bare W(110), reaction MoF6 → MoF5* + F* at a full inhibitor layer of aniline (bound by aniline → C6H6N* + ½ H2; 2.0 per nm²), 1.48 nm² cell | r²SCAN+rVV10 (remark: an unconfirmed saddle) | transition-state Bader charge of the reacting W atom: 0.27 e | transition-state Bader charge of the reacting Mo atom: 1.98 e | transition-state Bader charge of the reacting F atom: -0.75 e